As1 C4 Ti6 in #63; DFT (r2SCAN); nearest neighbours (Ti–C): 2.05 Å; nearest neighbours (Ti–As): 2.51 Å
sodium thallium chloride (Na3TlCl6) in #163; r2SCAN+rVV10; nearest neighbours (Tl–Cl): 2.60 Å; nearest neighbours (Na–Cl): 2.73 Å
C15H10Cl3HgN3O in #2; r2SCAN+rVV10; nearest neighbours (N–H): 1.02 Å; nearest neighbours (C–H): 1.08 Å; nearest neighbours (C–O): 1.23 Å; nearest neighbours (C–N): 1.32 Å; nearest neighbours (C–C): 1.37 Å; nearest neighbours (C–Cl): 1.74 Å
intermetallic MgHfPd2 in #225; DFT (r2SCAN); nearest neighbours (Hf–Pd): 2.80 Å; nearest neighbours (Mg–Pd): 2.80 Å
potassium strontium ruthenium oxide (KSrRu2O8) in #12; DFT (r2SCAN); nearest neighbours (Ru–O): 1.74 Å; nearest neighbours (Sr–O): 2.51 Å; nearest neighbours (K–O): 2.75 Å
RbSrTaSe4 in P21/m; r2SCAN+rVV10; nearest neighbours (Ta–Se): 2.38 Å; nearest neighbours (Sr–Se): 3.16 Å; nearest neighbours (Rb–Se): 3.43 Å
lead yttrium silver sulfide (PbYAgS3) in #12; DFT (r2SCAN); nearest neighbours (Ag–S): 2.53 Å; nearest neighbours (Y–S): 2.74 Å; nearest neighbours (Pb–S): 2.99 Å
CsFeCl3·2H2O in #54; r2SCAN+U; nearest neighbours (O–H): 0.98 Å; nearest neighbours (Fe–O): 2.14 Å; nearest neighbours (H–Cl): 2.18 Å; nearest neighbours (Fe–Cl): 2.49 Å; nearest neighbours (Cs–Cl): 3.49 Å
Ce2 Fe2 O3 S2 in #139; DFT (r2SCAN); nearest neighbours (Fe–O): 2.00 Å; nearest neighbours (Ce–O): 2.34 Å; nearest neighbours (Fe–S): 2.60 Å
lanthanum ruthenium silicide (LaRu3Si2) in #191; DFT (r2SCAN); nearest neighbours (Ru–Si): 2.37 Å; nearest neighbours (La–La): 3.28 Å
cesium zinc sulfide (Cs2ZnS2) in #72; r2SCAN+rVV10; nearest neighbours (Zn–S): 2.38 Å; nearest neighbours (Cs–S): 3.47 Å
Pd3Bi2Te2 in C2/m; DFT (r2SCAN); nearest neighbours (Pd–Te): 2.62 Å; nearest neighbours (Pd–Bi): 2.86 Å
intermetallic Zr2Pd3Au3 in #155; DFT (r2SCAN); nearest neighbours (Pd–Au): 2.59 Å; nearest neighbours (Zr–Pd): 2.88 Å
P1 Sc6 Se3 Si2 in #12; DFT (r2SCAN); nearest neighbours (Sc–P): 2.65 Å; nearest neighbours (Sc–Si): 2.65 Å; nearest neighbours (Sc–Se): 2.77 Å
strontium palladium zirconium sulfide (SrPdZrS3) in #11; DFT (r2SCAN); nearest neighbours (Pd–S): 2.44 Å; nearest neighbours (Zr–S): 2.50 Å; nearest neighbours (Sr–S): 2.98 Å
mercury titanium chloride (HgTiCl3) in #2; r2SCAN+U+rVV10; nearest neighbours (Ti–Cl): 2.38 Å; nearest neighbours (Hg–Hg): 3.53 Å
LaYAl in I4mm; DFT (r2SCAN); nearest neighbours (Y–Al): 3.13 Å; nearest neighbours (La–Al): 3.29 Å
Bi1 Cs1 Ge1 O4 in #11; DFT (r2SCAN); nearest neighbours (Ge–O): 1.72 Å; nearest neighbours (Bi–O): 2.17 Å; nearest neighbours (Cs–O): 3.05 Å
potassium manganese oxide (KMnO4) in #62; DFT (r2SCAN); nearest neighbours (Mn–O): 1.59 Å; nearest neighbours (K–O): 2.76 Å
PdPt2B in Pnma; DFT (r2SCAN); nearest neighbours (Pd–B): 2.11 Å; nearest neighbours (Pt–B): 2.12 Å
intermetallic HfRu4Ga3 in #47; DFT (r2SCAN); nearest neighbours (Ru–Ga): 2.57 Å; nearest neighbours (Hf–Ru): 2.66 Å
Nb5Cr4Al in P4/mmm; DFT (r2SCAN); nearest neighbours (Nb–Cr): 2.62 Å; nearest neighbours (Nb–Al): 2.80 Å
Fe8Ge in I4/mmm; DFT (r2SCAN); nearest neighbours (Fe–Fe): 2.45 Å; nearest neighbours (Fe–Ge): 2.46 Å
Ac3Al5SnO14 in P321; DFT (r2SCAN); nearest neighbours (Al–O): 1.73 Å; nearest neighbours (Sn–O): 2.06 Å; nearest neighbours (Ac–O): 2.52 Å